Calculated properties

* Y6IrTe5 (C2/m): r2SCAN+rVV10 formation energy -1.53 eV/atom
* Ba2NdMoO6 (C2/m): r2SCAN+U distance to the next valence band of its spin 1.70 eV